Computed values

gas-phase reaction TaF4(NMe2) → TaHF4 + MeN=CH2 by PBE0-D3(BJ) (remark: not checked against measurements; the saddle lies below the separated products) → entropy of activation at 298 K and 1 bar (one step) 1 J/(mol K)
α-cristobalite SiO2(101) surface with 4.9 single silanol groups per nm², band of the O-H stretch of weakly hydrogen-bonded OH bonded to Si (the higher in wavenumber of 2 such; 2 modes per cell) at the reacting site before the step O-H* + HfCp2Me2 → O-Hf(C5H5)2Me* + CH4, simulation cell of 1.6 nm² by rev-vdW-DF2 (remark: such values missed their lab check in r2SCAN+rVV10) → harmonic band position averaged over modes with intensities as weights 3621 cm⁻¹
the reaction Co(EtCp)2* + H* → Co(EtCp)* + EtCpH* on Co/Si-terminated CoSi2(110), EtCpH: 1-ethylcyclopentadiene by rev-vdW-DF2 (remark: this method missed its lab check; DFT didn't follow the whole path) → barrier height from the separately adsorbed reactants 1.65 eV
orthorhombic (Pca2_1) Hf0.5Zr0.5O2(001) ferroelectric capacitor with Ir(111) electrodes at zero bias, 8 cation layers thick, ordered alloy, fcc Ir strained to match the film, abrupt interfaces, single domain, polarization relative to cubic fluorite by TASK on r2SCAN+rVV10 geometries (remark: the same calculation in HSE06 missed its lab check; the electrode is strained by up to 6.7%) → hole Schottky barrier height with polarization pointing toward the interface 1.67 eV
monoclinic ZrO2 (P21/c), Cd(Zr), charge -1, spin 1/2, about C1 symmetry, nucleus: O with 2 Zr at 2.10 to 2.15 Å, 1 O at 2.39 Å and 1 Cd at 2.48 Å, with the most spin by HSE06 (remark: this charge is never the stable one) → isotropic hyperfine interaction with the oxygen-17 nucleus -43.1 MHz, anisotropic part b of the ¹⁷O hyperfine interaction (A∥ = a_iso + 2b) -111 MHz, ¹⁷O CQ -13.2 MHz, asymmetry parameter η 0.28, spin-up minus spin-down electron count in the atom's Voronoi cell 0.724 electrons, s-projected spin magnetization within the atom's PAW sphere 0.011 electrons
zircon-type HfSiO4, (Va(Hf)–Va(O)) defect complex, charge 0, atom: Hf with 7 O at 1.97 to 2.22 Å, 3.7 Å from the defect by HSE06 ΔSCF on r2SCAN geometries (remark: such values missed their lab check, which had only other elements; the frozen core may make Hf's shifts 10 to 20% too large) → Hf 4f core-level shift relative to the perfect crystal -0.34 eV
an adatom of Sn on free-standing monolayer phosphorene by HSE06 (remark: not checked against measurements) → binding energy of the free neutral atom to the sheet (positive if bound) 1.49 eV
reaction Rh(MeCp)(chd)* + O* → Rh(cyclo[CH2CHCHCHCHCH])(MeCp)* + OH* on Rh(100), chd: 1,3-cyclohexadiene by rev-vdW-DF2 (remark: this method missed its lab check; an adsorbed state has a lower form, perhaps behind a barrier; a lower minimum lies just before the saddle; the top lies below the separated reactants or products) → barrier height from the separately adsorbed reactants -0.68 eV